Q: What does r2SCAN give for orthorhombic Fe3CoB2 (space group Fmm2)?
A: The total magnetic moment per atom is 1.4 μ_B/atom.